Simulation summary

With DFT (r2SCAN), we obtain for Ca5TiSn4(BO3)10 in P-1 a magnetization M of 0.00 μB per atom.